DFT results

r²SCAN gives the Sc vacancy in cubic intermetallic ScAl (space group No. 221) (remark: this method missed its lab check on diffusion in compounds) an effective energy of formation of the defect at 300 °C, stoichiometric crystal of 0.74 eV.